| crystal | symmetry | system | theory | remark | result |
|---|---|---|---|---|---|
| orthorhombic AlAu₂Sr(101) surface | Pnma | top layer Au, then Sr and Au | r2SCAN meta-GGA | - | surface energy 0.94 J/m² |
| monoclinic barium bismuthate(111) surface | C2/m | top layer O, then O and O | r2SCAN meta-GGA | - | surface energy 0.64 J/m² |
| sodalite-type Mg₄P₆N₁₂S | - | neutral V(N), under nitrogen-rich conditions | r2SCAN meta-GGA | - | formation energy 4.15 eV |
| tetragonal ScSr₂O₃F(100) surface | P4/nmm | top layer ScSr2O3F, then ScSr2O3F, from the bulk band edges | HSE06 hybrid DFT | - | CBM depth below vacuum -0.22 eV |
| Sr2MnMoO6 | P21/c | (10-1) surface, ending in O over O and O | r2SCAN+U | - | E − E_VBM of occupied surface states 0.37 eV; half the trace of the surface stress tensor (tensile positive) 0.7 N/m |
| TaFe2 | P63/mmc | (10-10) surface, ending in Ta2Fe over 2 Fe | r2SCAN meta-GGA | - | half the trace of the surface stress tensor (tensile positive) 2.2 N/m |
| BaSrAg2 | Amm2 | (100) surface, ending in half a plane of SrAg over BaAg | r2SCAN meta-GGA | - | surface energy 0.63 J/m² |
| orthorhombic Ca₂SrTe₃ | Immm | Li(Ca) | r2SCAN+rVV10 with HSE06 band edges | further charges may be stable | (0/−) charge transition level above the VBM 0.19 eV; (0/−) charge transition level below the CBM 2.13 eV |
| cubic ordered ZnTe₀.₂₅Se₀.₇₅ | P4̄3m | V(Se) | DD-RSH-CAM | further charges may be stable | (2+/0) charge transition level above the VBM 1.32 eV; (2+/0) charge transition level below the CBM 1.29 eV; (0/2−) charge transition level above the VBM 2.14 eV; (0/2−) charge transition level below the CBM 0.47 eV |
| monoclinic pentacene (C₂₂H₁₄) | P2₁ | Al(C), 2a site (0.45, 0.62, 0.85), in equilibrium with the host's decomposition products | r2SCAN+rVV10 with HSE06 band edges | - | defect formation energy at the valence band maximum (q = +1) 3.11 eV; defect formation energy at the valence band maximum (q = 0) 3.14 eV; defect formation energy at the valence band maximum (q = -1) 5.09 eV |
| orthorhombic BaTeS₃ | Pnma | Sᵢ | r2SCAN+rVV10 with HSE06 band edges | further charges may be stable | (2+/0) charge transition level above the VBM 0.67 eV; (2+/0) charge transition level below the CBM 2.01 eV; (0/−) charge transition level above the VBM 2.00 eV; (0/−) charge transition level below the CBM 0.68 eV; (−/2−) charge transition level above the VBM 2.07 eV; (−/2−) charge transition level below the CBM 0.61 eV |
| monoclinic cadmium arsenate (Cd₃(AsO₄)₂) | P2₁/c | C(O), 4e site at (0.12, 0.56, 0.11), most favorable growth conditions for the defect | r2SCAN with HSE06 band edges | further charges may be stable | defect formation energy at the valence band maximum (q = -2) 11.91 eV |